{"compound": "La2 Mn1 O4", "space_group": "I4/mmm", "method": "DFT (r2SCAN)", "remark": "the magnetic order is undecided", "net moment [μB/atom]": 0.00}
{"compound": "TaO2Cl", "space_group": "Pnma", "method": "r2SCAN+rVV10", "bulk modulus [GPa]": 44}
{"compound": "double perovskite Sr2CrSbO6", "space_group": "C2/m", "method": "r2SCAN+U", "net moment [μB/atom]": 0.00}
{"compound": "Ge1 Li1 Sc1", "space_group": "P-62m", "method": "DFT (r2SCAN)", "bulk modulus [GPa]": 70}